Simulation summary

* C5H4N2O5Pb (space group P21/c), (001) surface, ending in H (out of CHON) over CON (out of CHON), C3O, CO2N, H, PbH2O, PbH2O, H, CO2N, C3O, CHON, CHON and C3O, from the bulk band edges: HSE06 electron affinity χ 3.02 eV